PBEsol run on tetragonal Pb₂Zn₂SeTe₃ (space group P4̄m2) finished: formation energy = -0.24 eV per atom
SOGGA11 run on tetragonal Mg₂PdH₄ (space group I4/mmm) finished: formation energy = -0.15 eV per atom